crystal; space group; case; theory; remark; lattice thermal conductivity at 200 K [W/(m K)]; lattice thermal conductivity at 400 K [W/(m K)]; lattice thermal conductivity at 600 K [W/(m K)]
3C-CSi; F-43m, No. 216; Co_Si, 1 × 10²⁰ cm⁻³ neutral defects, each with 1 unpaired spin; r²SCAN + T-matrix and Boltzmann transport; "this method missed its lab check; leaves out scattering by the defect's spin or reorientation; rough, as its spin state depends on the k-points; rough, as a distortion around the defect is nearly unstable"; 87.4; 80.5; 66.4